DFT results

[r2SCAN] Sr4AlTaO8 (Cmmm): V/N = 13.5 Å³/atom
[r2SCAN] CdPuO4 (Cmmm): V/N = 14.0 Å³/atom
[r²SCAN+rVV10] KBaAsS3 (P21/c): mean atoms-in-molecules (AIM) basin volume for K = 22.0 Å^3, mean atoms-in-molecules (AIM) basin volume for Ba = 26.0 Å^3, mean atoms-in-molecules (AIM) basin volume for As = 22.5 Å^3, mean atoms-in-molecules (AIM) basin volume for S = 32.4 Å^3
[r2SCAN] CoPd6Zn (P4/mmm): shear modulus G = 48.6 GPa, Young's modulus of elasticity = 133 GPa, Poisson's ratio ν = 0.37, density = 11 g/cm^3, bulk modulus = 173 GPa, A^U = 1.8